Simulation summary

HSE06 predicts that KScIn2Br6 in R3, No. 146 (R3 ordering, 100% unlike pairs) has a computed VBM–CBM gap of 3.70 eV.